Relaxed structures from a DFT study of these cases:
- an O vacancy with added 2 H near the interface of monoclinic HfO2(001) on amorphous SiO2
- an O vacancy near the interface of monoclinic HfO2(001) on amorphous SiO2

They can include metastable forms and reference structures, such as a clean host or a free molecule. Learned potentials proposed many of the starting structures, and made any amorphous part.

A periodic cell (H2Hf50O177Si39, charge +4), relaxed in r2SCAN:
268
Lattice="11.4649 0 0 0.1224 11.5557 0 0 0 26.6217" pbc="T T T"
O 0.501 4.178 0.039
O 2.947 8.749 0.004
O 10.498 1.875 0.082
O 3.454 11.418 0.142
O 5.727 7.146 0.164
O 7.945 9.059 0.181
O 6.067 4.328 0.306
O 1.37 6.811 0.32
O 2.766 2.395 0.481
O 0.617 9.348 0.499
O 9.658 5.306 0.613
O 7.437 0.313 0.696
Hf 5.634 11.535 0.808
Hf 3.571 6.874 0.874
Hf 10.017 9.093 0.985
Hf 0.769 2.294 1.215
Hf 7.732 4.554 1.227
Hf 9.119 0.855 1.418
Hf 4.694 3.292 1.405
Hf 2.404 10.173 1.542
Hf 0.136 5.638 1.618
Hf 6.892 8.067 1.693
O 1.188 0.378 1.785
O 8.277 2.744 1.799
O 3.649 5.074 1.76
O 5.818 9.724 1.852
O 10.641 7.419 2.018
O 5.452 1.538 2.377
O 10.121 10.729 2.408
O 0.911 3.825 2.541
O 7.727 6.217 2.451
O 3.248 8.393 2.493
O 10.804 1.803 2.743
O 8.576 8.701 2.721
O 6.278 4.071 2.817
O 3.891 11.021 2.77
O 1.621 6.305 2.92
O 3.512 2.925 3.215
O 8.142 0.612 3.316
O 10.348 5.177 3.275
O 5.696 7.508 3.259
O 1.271 9.805 3.298
Hf 0.205 0.058 3.671
Hf 7.14 2.349 3.697
Hf 9.501 7.006 3.732
Hf 4.802 9.377 3.73
Hf 2.588 4.68 3.754
Hf 3.953 1.125 4.046
Hf 1.744 7.986 4.149
Hf 8.656 10.35 4.118
Hf 10.855 3.394 4.174
Hf 6.288 5.714 4.168
O 1.933 0.836 4.424
O 6.631 9.997 4.445
O 8.851 3.097 4.505
O 4.308 5.388 4.526
O 11.213 7.631 4.583
O 5.854 1.349 5.036
O 1.303 3.676 5.129
O 8.197 5.969 5.104
O 3.631 8.286 5.143
O 10.541 10.591 5.062
O 11.145 1.508 5.353
O 6.588 3.82 5.389
O 8.932 8.427 5.374
O 4.352 10.753 5.354
O 2.058 6.113 5.476
O 3.589 2.093 5.926
O 8.261 11.319 5.937
O 10.495 4.399 6.004
O 5.934 6.703 5.99
O 1.361 8.976 5.999
Hf 1.584 1.77 6.311
Hf 6.255 10.992 6.3
Hf 8.474 4.096 6.353
Hf 3.921 6.396 6.4
Hf 10.831 8.659 6.37
Hf 9.892 0.457 6.721
Hf 5.326 2.777 6.73
Hf 0.767 5.091 6.827
Hf 7.683 7.397 6.783
Hf 3.107 9.691 6.769
O 8.95 2.27 7.137
O 6.688 9.163 7.115
O 2.112 11.467 7.063
O 4.388 4.581 7.177
O 11.27 6.863 7.228
O 6.211 1.075 7.667
O 10.881 10.319 7.676
O 1.663 3.374 7.752
O 8.552 5.698 7.761
O 3.994 7.989 7.792
O 4.769 10.568 7.947
O 0.085 1.338 7.977
O 7.006 3.658 8.009
O 9.33 8.244 8.028
O 2.44 5.949 8.102
O 8.833 0.133 8.537
O 4.302 2.463 8.581
O 11.188 4.74 8.717
O 6.63 7.061 8.688
O 2.083 9.371 8.657
Hf 7.904 1.91 8.914
Hf 5.643 8.842 8.95
Hf 1.082 11.152 8.905
Hf 3.335 4.224 8.973
Hf 10.2 6.543 9.059
Hf 4.682 0.618 9.313
Hf 0.169 2.894 9.414
Hf 7.081 5.232 9.43
Hf 9.369 9.876 9.356
Hf 2.442 7.564 9.502
O 2.691 0.363 9.671
O 7.369 9.616 9.699
O 9.641 2.496 9.903
O 5.065 4.912 9.911
O 0.472 7.236 9.871
O 11.272 10.104 10.24
O 6.569 0.886 10.271
O 2.072 3.17 10.357
O 8.953 5.38 10.368
O 4.405 7.739 10.495
O 5.076 10.216 10.534
O 0.47 0.998 10.573
O 7.33 3.325 10.562
O 2.787 5.604 10.705
O 9.62 7.953 10.716
O 8.958 11.009 11.139
O 4.325 1.588 11.189
O 11.324 3.711 11.438
O 2.091 8.493 11.417
O 6.686 6.13 11.5
Hf 2.327 1.171 11.6
Hf 9.241 3.683 11.615
Hf 7.018 10.559 11.551
Hf 4.694 5.956 11.665
Hf 11.479 8.359 11.688
Hf 10.603 0.075 11.85
Hf 6.132 2.275 11.814
Hf 1.674 4.498 11.98
Hf 3.894 9.344 12.005
O 2.911 10.989 12.232
Hf 8.289 7.14 12.328
O 7.401 8.834 12.331
O 4.982 3.878 12.565
O 0.591 6.083 12.583
O 10.99 9.953 12.721
O 7.169 0.757 12.897
O 9.636 1.684 12.854
O 2.556 2.886 13.04
O 9.535 5.165 12.959
O 5.432 10.555 13.042
O 7.671 3.168 13.095
O 0.694 0.723 13.221
O 3.193 5.461 13.335
O 10.249 7.541 13.301
O 4.284 7.661 13.27
Si 10.762 6.022 13.568
Si 8.239 1.753 13.674
Si 4.045 3.118 13.684
O 4.773 1.606 13.787
O 1.502 9.852 14.244
Si 5.039 0.012 14.264
Si 3.4 6.75 14.313
O 7.795 6.909 14.277
Si 0.765 11.309 14.506
O 1.976 7.373 14.759
O 11.145 5.446 15.04
O 3.904 10.918 15.001
O 10.71 11.056 15.107
O 4.181 3.723 15.164
O 8.172 1.623 15.299
O 6.158 0.051 15.429
Si 1.468 8.744 15.417
O 8.871 9.032 15.527
Si 8.293 7.509 15.652
O 1.518 0.282 15.799
O 4.138 6.505 15.755
O 11.419 8.641 15.934
Si 10.243 9.759 15.97
Si 2.903 10.907 16.25
Si 6.941 1.165 16.274
O 9.313 6.553 16.497
Si 10.67 5.695 16.574
O 2.469 9.354 16.563
O 5.993 2.433 16.658
Si 4.649 3.323 16.655
O 7.045 7.566 16.721
O 3.355 2.618 17.305
Si 4.15 6.121 17.321
O 0.345 6.521 17.373
O 10.473 4.321 17.471
O 4.995 4.711 17.482
O 10.053 10.228 17.499
O 3.626 11.543 17.544
O 7.361 0.502 17.708
Si 6.262 8.147 17.936
O 6.219 9.723 18.022
O 2.751 5.923 18.07
O 4.97 7.247 18.206
Si 3.013 1.358 18.256
O 1.448 1.19 18.567
Si 1.275 6.243 18.657
Si 7.014 10.941 18.778
H 6.211 4.827 18.941
Si 10.809 4.058 19.05
Si 9.995 10.317 19.086
O 0.611 4.984 19.444
O 7.122 7.823 19.52
O 8.358 10.243 19.457
O 10.584 0.115 19.565
O 3.908 1.59 19.569
O 11.076 2.597 19.623
Si 0.337 1.168 19.743
O 6.794 5.156 19.674
O 1.341 7.484 19.663
H 7.73 8.599 19.748
O 10.692 9.059 19.825
O 9.426 4.453 19.856
O 6.008 11.407 19.936
O 1.7 9.959 20.402
Si 0.681 8.694 20.488
Si 6.758 6.591 20.613
Si 4.696 0.701 20.654
Si 8.154 4.527 20.754
O 1.121 0.853 21.139
O 8.025 6.019 21.436
O 3.718 11.362 21.441
O 5.494 6.874 21.516
Si 2.111 11.072 21.529
O 5.478 1.751 21.578
O 7.654 3.285 21.624
O 5.422 4.369 22.065
O 0.469 8.331 22.053
Si 6.169 2.961 22.334
Si 5.077 5.803 22.733
O 1.673 10.467 22.976
O 3.525 5.882 23.062
Si 0.679 9.223 23.397
O 6.111 2.561 23.898
O 10.726 9.762 23.924
O 5.923 5.991 24.087
O 10.181 0.698 24.289
O 11.259 3.016 24.399
O 1.554 4.927 24.355
Si 3.119 5.215 24.508
O 8.27 10.454 24.469
O 3.585 1.425 24.59
O 1.278 8.319 24.597
O 6.796 8.294 24.625
O 4.036 3.896 24.765
O 10.441 5.457 24.778
Si 9.815 10.778 24.777
Si 4.814 2.481 24.891
Si 0.209 4.433 25.063
Si 11.11 1.633 25.186
Si 6.495 6.873 25.313
Si 7.214 9.664 25.411
O 1.146 1.1 25.648
O 3.523 6.225 25.663
O 5.91 10.511 25.745
O 7.897 6.12 25.754
Si 9.543 6.239 25.881
Si 2.769 1.156 25.974
O 10.077 7.723 26.056
Si 1.437 8.271 26.196
O 5.225 1.97 26.389
O 9.995 10.8 26.392

A periodic cell (H2Hf50O177Si39, charge +4), relaxed in r2SCAN:
268
Lattice="11.4649 0 0 0.1224 11.5557 0 0 0 26.6217" pbc="T T T"
O 7.859 8.805 0.004
O 10.473 1.811 0.112
O 0.428 4.108 0.088
O 2.879 8.68 0.069
O 3.434 11.381 0.087
O 9.331 5.381 0.182
O 1.195 6.754 0.216
O 6.155 4.232 0.311
O 2.773 2.363 0.495
O 0.569 9.311 0.525
O 7.437 0.218 0.623
O 5.455 7.041 0.662
Hf 5.648 11.435 0.714
Hf 3.559 6.812 0.918
Hf 9.967 9.022 0.928
Hf 0.761 2.24 1.229
Hf 7.771 4.496 1.251
Hf 9.096 0.789 1.405
Hf 4.729 3.233 1.4
Hf 2.396 10.119 1.547
Hf 0.148 5.615 1.588
Hf 6.797 7.994 1.649
O 1.184 0.328 1.774
O 8.281 2.672 1.815
O 3.603 4.944 1.759
O 10.553 7.315 1.922
O 5.827 9.728 1.868
O 5.449 1.453 2.349
O 10.118 10.685 2.377
O 7.712 6.172 2.461
O 0.904 3.776 2.556
O 3.259 8.341 2.557
O 10.797 1.753 2.739
O 8.589 8.676 2.676
O 6.256 4.012 2.84
O 3.85 10.97 2.776
O 1.611 6.267 2.851
O 10.243 5.085 3.128
O 3.531 2.865 3.233
O 8.121 0.553 3.288
O 1.248 9.749 3.287
O 5.838 7.566 3.456
Hf 0.191 0.005 3.648
Hf 7.126 2.292 3.688
Hf 2.6 4.617 3.707
Hf 9.449 6.963 3.672
Hf 4.813 9.342 3.744
Hf 3.95 1.059 4.028
Hf 10.837 3.36 4.139
Hf 1.75 7.941 4.139
Hf 8.645 10.294 4.08
Hf 6.284 5.687 4.164
O 1.919 0.791 4.415
O 8.837 3.04 4.508
O 4.293 5.388 4.5
O 11.191 7.572 4.529
O 6.629 10.021 4.452
O 5.84 1.309 5.035
O 10.53 10.544 5.042
O 1.289 3.632 5.116
O 8.194 5.931 5.102
O 3.628 8.245 5.174
O 11.128 1.474 5.33
O 8.909 8.387 5.346
O 6.581 3.776 5.399
O 2.039 6.079 5.442
O 4.343 10.71 5.365
O 3.577 2.041 5.927
O 10.479 4.42 5.936
O 8.261 11.296 5.922
O 1.346 8.948 5.97
O 5.931 6.599 6.054
Hf 1.574 1.737 6.277
Hf 8.462 4.068 6.33
Hf 10.816 8.628 6.319
Hf 6.26 10.965 6.288
Hf 3.909 6.361 6.387
Hf 9.883 0.426 6.687
Hf 5.308 2.742 6.716
Hf 0.752 5.062 6.786
Hf 7.672 7.36 6.767
Hf 3.098 9.644 6.766
O 8.966 2.258 7.138
O 6.675 9.124 7.11
O 2.108 11.427 7.054
O 4.344 4.529 7.163
O 11.29 6.858 7.234
O 6.204 1.05 7.665
O 1.646 3.357 7.736
O 10.867 10.286 7.65
O 8.546 5.668 7.768
O 3.982 7.949 7.806
O 0.083 1.306 7.947
O 6.998 3.638 8.005
O 9.322 8.214 8.004
O 4.759 10.531 7.955
O 2.418 5.921 8.092
O 8.812 0.107 8.504
O 4.295 2.43 8.59
O 11.134 4.705 8.652
O 6.633 7.042 8.708
O 2.035 9.309 8.652
Hf 7.902 1.887 8.891
Hf 5.632 8.812 8.942
Hf 1.077 11.129 8.863
Hf 3.312 4.185 8.962
Hf 10.205 6.524 9.032
Hf 4.692 0.584 9.304
Hf 9.34 9.858 9.314
Hf 0.159 2.878 9.37
Hf 7.085 5.212 9.411
Hf 2.426 7.507 9.5
O 2.698 0.282 9.673
O 7.358 9.584 9.703
O 9.634 2.442 9.908
O 5.063 4.905 9.898
O 0.459 7.134 9.961
O 11.245 10.111 10.218
O 6.575 0.859 10.262
O 2.064 3.09 10.326
O 8.946 5.414 10.403
O 0.462 0.976 10.532
O 7.335 3.317 10.548
O 4.371 7.716 10.496
O 5.091 10.186 10.552
O 2.755 5.571 10.7
O 9.599 7.988 10.687
O 8.934 11.02 11.096
O 4.329 1.545 11.191
O 11.302 3.776 11.322
O 2.059 8.486 11.433
O 6.703 6.145 11.55
Hf 2.321 1.141 11.553
Hf 9.236 3.68 11.59
Hf 4.706 5.943 11.626
Hf 11.46 8.482 11.624
Hf 7.031 10.501 11.568
Hf 10.558 0.117 11.805
Hf 6.146 2.236 11.783
Hf 1.664 4.421 11.993
Hf 3.874 9.354 11.998
Hf 8.395 7.093 12.285
O 2.915 10.995 12.286
O 7.491 8.798 12.364
O 4.988 3.841 12.531
O 10.887 10.002 12.729
O 9.63 1.716 12.837
O 7.183 0.724 12.898
O 2.575 2.843 13.008
O 9.467 5.084 13.021
O 7.626 3.147 13.08
O 10.574 7.3 13.108
O 5.435 10.529 13.075
O 0.676 0.76 13.162
O 3.288 5.533 13.266
O 4.269 7.785 13.319
O 0.667 5.274 13.397
Si 4.059 3.077 13.631
Si 8.23 1.755 13.655
O 4.78 1.586 13.818
Si 10.692 5.808 13.802
O 1.46 9.908 14.219
Si 3.364 6.813 14.256
O 8.169 7.003 14.338
Si 5.164 11.544 14.288
Si 0.75 11.379 14.465
O 1.935 7.412 14.736
O 4.141 3.741 15.11
O 3.928 10.931 15.095
O 10.705 11.164 15.094
O 8.185 1.656 15.288
O 6.175 0.071 15.446
O 10.603 5.503 15.399
Si 1.4 8.786 15.374
O 4.082 6.521 15.722
Si 8.314 7.702 15.742
O 8.804 9.26 15.656
O 1.513 0.36 15.751
O 11.339 8.701 15.878
Si 10.246 9.905 16.005
Si 6.963 1.198 16.257
Si 2.841 10.949 16.268
O 6.864 7.661 16.536
O 5.99 2.48 16.62
Si 4.601 3.257 16.55
O 2.374 9.397 16.552
Si 10.425 5.92 16.933
O 9.191 6.963 16.927
O 3.341 2.654 17.303
Si 4.072 6.278 17.283
O 4.971 4.763 17.389
O 0.309 6.63 17.496
O 10.208 10.42 17.532
O 3.333 0.027 17.622
O 7.372 0.605 17.719
Si 6.241 8.238 17.851
O 6.285 9.808 17.905
O 10.163 4.69 18.012
H 5.654 4.688 18.08
O 2.741 5.974 18.077
O 4.949 7.328 18.164
Si 2.954 1.435 18.319
O 1.392 1.472 18.677
Si 1.299 6.386 18.735
Si 7.039 10.998 18.745
Si 10.056 10.486 19.115
O 8.402 10.331 19.417
Si 10.786 4.357 19.491
O 7.053 7.948 19.48
O 10.564 0.315 19.641
O 3.954 1.657 19.559
O 0.718 5.164 19.628
O 1.472 7.695 19.634
H 7.708 8.69 19.685
O 10.787 9.243 19.849
Si 0.297 1.389 19.879
O 11.007 2.821 19.879
O 7.16 5.329 19.888
O 5.945 11.327 19.866
O 1.787 10.16 20.428
Si 0.787 8.879 20.49
Si 4.776 0.764 20.628
O 9.704 4.899 20.627
Si 6.672 6.714 20.576
Si 8.21 4.888 21.114
O 1.135 1.016 21.228
O 5.205 6.736 21.18
O 5.817 1.738 21.372
O 3.647 0.009 21.521
Si 2.159 11.25 21.598
O 5.134 4.173 21.857
O 7.786 6.53 21.856
O 7.661 3.658 21.963
O 0.587 8.448 22.032
Si 6.164 2.991 22.296
Si 4.858 5.659 22.428
O 1.706 10.596 23.015
O 3.425 5.803 23.057
Si 0.728 9.32 23.403
O 5.984 5.933 23.561
Si 7.279 6.841 23.689
O 6.071 2.458 23.806
O 10.729 9.801 23.854
O 6.936 8.326 24.086
O 10.141 0.692 24.299
O 11.111 3.03 24.446
O 1.793 4.429 24.448
O 8.479 6.169 24.433
O 8.256 10.436 24.438
O 3.542 1.502 24.581
Si 3.219 5.137 24.565
O 1.309 8.414 24.595
O 10.94 5.629 24.704
O 4.309 3.966 24.822
Si 9.794 10.76 24.757
Si 4.851 2.454 24.888
Si 0.343 4.344 25.088
Si 11.057 1.626 25.206
Si 7.204 9.507 25.259
Si 9.716 6.306 25.512
O 1.121 1.138 25.641
O 3.426 6.239 25.656
O 5.884 10.292 25.674
O 10.113 7.798 25.897
Si 2.754 1.153 25.967
Si 1.376 8.237 26.198
O 5.258 1.886 26.358
O 9.953 10.74 26.37

A periodic cell (H2Hf50O177Si39, charge +4), relaxed in r2SCAN:
268
Lattice="11.4649 0 0 0.1224 11.5557 0 0 0 26.6217" pbc="T T T"
O 10.474 1.765 0.103
O 0.407 4.072 0.089
O 2.886 8.641 0.059
O 3.431 11.338 0.086
O 9.312 5.359 0.159
O 1.195 6.722 0.199
O 6.15 4.188 0.308
O 2.772 2.323 0.494
O 0.578 9.275 0.511
O 7.45 0.177 0.623
O 5.46 7.001 0.661
Hf 5.661 11.395 0.689
Hf 3.562 6.773 0.896
Hf 9.967 8.99 0.903
Hf 0.761 2.21 1.219
Hf 7.768 4.469 1.236
Hf 9.101 0.763 1.4
Hf 4.726 3.195 1.395
Hf 2.396 10.083 1.538
Hf 0.147 5.59 1.574
Hf 6.8 7.966 1.634
O 1.183 0.295 1.769
O 8.281 2.646 1.81
O 3.598 4.91 1.755
O 10.55 7.286 1.911
O 5.82 9.695 1.859
O 5.452 1.422 2.357
O 10.118 10.658 2.366
O 0.905 3.748 2.549
O 7.712 6.144 2.453
O 3.257 8.311 2.553
O 10.798 1.726 2.734
O 8.588 8.65 2.671
O 6.253 3.987 2.835
O 1.605 6.241 2.844
O 3.841 10.938 2.78
O 10.244 5.059 3.119
O 3.529 2.834 3.232
O 8.127 0.53 3.29
O 1.243 9.719 3.281
O 5.842 7.541 3.451
Hf 0.315 11.531 3.637
Hf 7.123 2.265 3.677
Hf 2.601 4.591 3.694
Hf 9.449 6.938 3.659
Hf 4.813 9.314 3.735
Hf 3.951 1.029 4.021
Hf 10.837 3.336 4.127
Hf 1.748 7.915 4.129
Hf 8.645 10.268 4.07
Hf 6.284 5.663 4.151
O 1.917 0.766 4.414
O 6.628 10.001 4.448
O 8.836 3.017 4.502
O 4.291 5.367 4.494
O 11.187 7.551 4.524
O 5.839 1.285 5.038
O 10.528 10.519 5.037
O 1.287 3.608 5.11
O 8.19 5.909 5.093
O 3.626 8.221 5.171
O 11.124 1.45 5.328
O 8.906 8.365 5.345
O 6.577 3.753 5.393
O 2.035 6.057 5.434
O 4.342 10.685 5.364
O 3.576 2.017 5.926
O 10.477 4.4 5.927
O 8.262 11.271 5.924
O 5.93 6.581 6.048
O 1.345 8.926 5.968
Hf 1.571 1.718 6.267
Hf 8.461 4.048 6.315
Hf 10.815 8.611 6.311
Hf 6.259 10.949 6.28
Hf 3.907 6.345 6.374
Hf 9.881 0.406 6.682
Hf 5.305 2.722 6.708
Hf 0.748 5.045 6.772
Hf 7.668 7.344 6.756
Hf 3.096 9.625 6.758
O 8.964 2.238 7.136
O 6.675 9.11 7.113
O 2.103 11.407 7.054
O 4.341 4.511 7.156
O 11.283 6.839 7.228
O 10.865 10.269 7.65
O 6.203 1.034 7.667
O 1.645 3.343 7.731
O 8.542 5.656 7.754
O 3.979 7.934 7.804
O 0.081 1.292 7.947
O 6.999 3.623 7.997
O 9.319 8.198 8.011
O 4.756 10.517 7.954
O 2.414 5.91 8.079
O 8.812 0.092 8.516
O 4.296 2.418 8.589
O 11.132 4.689 8.643
O 6.631 7.03 8.706
O 2.033 9.296 8.657
Hf 7.901 1.875 8.886
Hf 3.305 4.17 8.946
Hf 5.631 8.8 8.937
Hf 1.074 11.114 8.858
Hf 10.2 6.504 9.024
Hf 4.693 0.572 9.297
Hf 9.329 9.839 9.315
Hf 0.152 2.865 9.362
Hf 7.094 5.197 9.39
Hf 2.425 7.489 9.488
O 2.695 0.279 9.671
O 7.35 9.574 9.718
O 9.629 2.432 9.909
O 5.067 4.896 9.888
O 0.452 7.12 9.957
O 11.232 10.094 10.219
O 6.574 0.852 10.268
O 2.055 3.08 10.323
O 8.946 5.381 10.372
O 0.459 0.963 10.533
O 7.328 3.312 10.542
O 4.364 7.713 10.494
O 5.085 10.188 10.552
O 2.753 5.558 10.675
O 9.584 7.969 10.712
O 8.941 10.98 11.13
O 4.325 1.54 11.189
O 11.296 3.773 11.321
O 2.049 8.463 11.441
Hf 2.322 1.151 11.542
Hf 9.23 3.681 11.582
Hf 4.716 5.934 11.596
O 6.708 6.154 11.563
Hf 11.45 8.462 11.61
Hf 7.017 10.505 11.575
Hf 10.568 0.099 11.802
Hf 6.139 2.242 11.779
Hf 1.652 4.432 11.977
Hf 3.854 9.364 11.984
Hf 8.372 7.114 12.339
O 2.866 10.989 12.284
O 7.463 8.814 12.4
O 4.985 3.861 12.521
O 9.62 1.696 12.819
O 11.015 10.011 12.756
O 7.162 0.725 12.9
O 2.574 2.872 13.007
O 9.461 5.107 13.008
O 7.629 3.143 13.074
O 10.572 7.328 13.149
O 5.399 10.553 13.085
O 0.658 0.816 13.178
O 3.277 5.582 13.233
O 0.665 5.311 13.375
O 4.245 7.858 13.351
Si 8.228 1.746 13.648
Si 4.056 3.113 13.631
O 4.77 1.619 13.806
Si 10.684 5.817 13.809
Si 3.357 6.843 14.241
Si 5.04 0.033 14.284
O 1.516 10.019 14.347
O 8.17 7.035 14.383
Si 0.69 11.456 14.481
O 1.926 7.471 14.751
O 4.149 3.782 15.105
O 3.882 11.018 15.098
O 10.66 11.183 15.096
O 8.204 1.63 15.274
Si 1.306 8.801 15.336
O 10.611 5.47 15.399
O 6.137 0.125 15.462
O 4.031 6.507 15.695
O 8.773 9.277 15.729
O 1.433 0.492 15.778
Si 8.293 7.7 15.816
O 11.307 8.754 15.926
Si 10.189 9.961 16.064
Si 2.819 11.181 16.25
Si 6.972 1.232 16.267
Si 4.683 3.362 16.544
O 6.065 2.58 16.561
O 6.88 7.59 16.631
O 2.32 9.515 16.626
Si 10.469 5.918 16.936
O 9.261 6.978 16.932
O 3.462 2.742 17.35
Si 4.09 6.361 17.27
O 5.055 4.876 17.366
O 0.39 6.628 17.421
O 3.301 0.127 17.64
H 2.241 9.266 17.566
O 10.259 10.512 17.563
O 7.341 0.667 17.728
O 6.489 9.802 17.897
H 5.752 4.805 18.047
O 4.806 7.57 18.034
Si 6.312 8.225 17.981
O 10.239 4.729 18.062
O 2.777 5.984 18.088
Si 3.052 1.562 18.39
O 1.501 1.658 18.745
Si 1.34 6.461 18.708
Si 7.12 11.015 18.777
Si 10.111 10.648 19.161
O 6.927 7.789 19.447
O 1.53 7.891 19.433
O 8.52 10.644 19.506
O 10.714 0.456 19.621
O 4.068 1.696 19.612
Si 10.822 4.468 19.576
O 0.708 5.368 19.711
O 5.939 11.285 19.838
Si 0.411 1.522 19.948
O 7.148 5.209 19.944
O 10.865 9.399 19.869
O 11.142 2.959 19.998
O 1.885 10.245 20.416
Si 6.633 6.659 20.52
Si 0.858 8.982 20.451
Si 4.878 0.752 20.661
O 9.707 4.95 20.685
Si 8.206 4.88 21.17
O 5.17 6.598 21.168
O 1.241 1.087 21.282
O 5.97 1.669 21.403
O 3.727 0.047 21.572
Si 2.242 11.3 21.629
O 5.155 4.058 21.913
O 7.742 6.496 21.866
O 0.709 8.458 21.97
O 7.722 3.644 22.06
Si 6.243 2.932 22.344
Si 4.867 5.563 22.429
O 1.752 10.602 23.015
O 3.424 5.696 23.052
Si 0.783 9.308 23.37
O 5.969 5.884 23.577
Si 7.27 6.798 23.632
O 10.77 9.768 23.804
O 6.106 2.387 23.851
O 6.921 8.276 24.076
O 10.152 0.646 24.279
O 11.097 2.992 24.445
O 8.482 6.153 24.398
O 8.282 10.367 24.412
O 1.794 4.362 24.473
O 3.555 1.446 24.585
Si 3.224 5.068 24.566
O 1.336 8.393 24.571
O 10.942 5.593 24.696
Si 9.818 10.703 24.722
Si 4.865 2.396 24.897
O 4.313 3.903 24.856
Si 0.333 4.303 25.085
Si 11.054 1.583 25.194
Si 7.215 9.451 25.228
Si 9.705 6.278 25.483
O 1.122 1.105 25.635
O 3.427 6.185 25.647
O 5.908 10.259 25.659
O 10.123 7.766 25.879
Si 2.753 1.112 25.964
Si 1.383 8.204 26.176
O 9.972 10.69 26.338
O 5.258 1.831 26.374
O 7.864 8.766 26.615
